First-principles data

We ran r2SCAN meta-GGA on Sc3Zr4Ir4Cu3Sn3Sb4(421) surface in C2 (remark: may be polar) and found that its surface energy is 1.65 J/m².

When Cs12(HF)(SH)6(SeH)4Te(111) surface in Pm is calculated with r2SCAN+rVV10, the surface energy is 0.26 J/m².

When the (011) surface of LiCd2AlSiP4 in C2 is calculated with r2SCAN meta-GGA, the surface energy is 0.81 J/m².

We ran r2SCAN meta-GGA on FeCr3N2(001) surface in P4/nmm and found that its surface energy is 1.83 J/m².

We ran r2SCAN+rVV10 on Cd4TeSe3(010) surface in Pmm2 and found that its surface energy is 0.43 J/m².

When the (112) surface of LiBe2GaSe4 in I-4 is calculated with r2SCAN meta-GGA, the surface energy is 0.67 J/m².

We ran r2SCAN+rVV10 on m-LaNbO4(010) surface and found that its surface energy is 0.87 J/m².

We ran r2SCAN meta-GGA on ZrFeGe2(110) surface in Pbam and found that its surface energy is 1.44 J/m².